DFT results

With vdW-DF2, we obtain for TaV2 Laves phase in No. 227 a Ta spin moment of 0.00 Bohr magnetons and a V spin moment of 0.00 Bohr magnetons.